Simulation summary

SiO2(101) (α-cristobalite, 4.9 single silanols/nm²), reaction O-AlMeCl* + H → O-AlCl(CH2)* + H2 (hydrogen abstraction by a radical; following O-H* + AlMe2Cl → O-AlMeCl* + CH4; the grafted Al is bonded to one O and one OH of the surface), 1.63 nm² cell | HSE06-D3(BJ)//r2SCAN+rVV10 | slab LUMO energy relative to vacuum after the reaction step (any gaseous product removed) -2.72 eV